Calculated properties

Calculations on ordered In0.8Al0.2As (I-4m2, no. 119) with PBEsol (remark: without LO-TO splitting) yield a highest zone-center phonon of 338 cm-1.
Calculations on the Ni-Cu compound NiCu4 (C2/m, no. 12) with HISS yield a calculated band gap of 0.0 eV. In experiments on Cu0.8Ni0.2 (alloy), the band gap is 0 eV (metallic, no gap).